Simulation summary

zinc-blende AlAs, diffusion of Al-site Zn via Al vacancies, q = -4 by DFT (r2SCAN) (remark: The guest and the vacancy have formal charges of one sign, so they may repel, and be kept together only by the definition) -> migration barrier (in all three dimensions) 1.77 eV, top of the highest hop in which the guest moves 1.49 eV